| Compound | Space group | Theory | Theoretical band gap [eV] |
|---|---|---|---|
| tetragonal Nb₂Zr₂Si₄Sb₂SeS | No. 99 | r²SCAN | 0.00 |